Calculated properties

When tetragonal Ca3Sb (I-4) is calculated with r2SCAN, the formation enthalpy is -0.72 eV atom⁻¹.
We ran r2SCAN on NaCa2Se (P4/nmm) and found that its formation enthalpy is -1.13 eV atom⁻¹.
When Cu2CSe3 (C2) is calculated with r²SCAN+rVV10, the formation enthalpy is -0.04 eV atom⁻¹.
When cubic SnNbFe2 (Fm-3m) is calculated with PBEsol, the formation enthalpy is -0.13 eV atom⁻¹.
When PdTaBO6 (P2/m) is calculated with r2SCAN, the formation enthalpy is -2.02 eV atom⁻¹.
When monoclinic VNb3TiTe4 (Cm) is calculated with r2SCAN, the formation enthalpy is -0.53 eV atom⁻¹.
We ran r2SCAN on orthorhombic Mn4MgGe3 (Amm2) and found that its formation enthalpy is -0.18 eV atom⁻¹.
When monoclinic K2Co3(P2O7)2·2H2O (P2_1/c) is calculated with r²SCAN+U, the formation enthalpy is -2.05 eV atom⁻¹.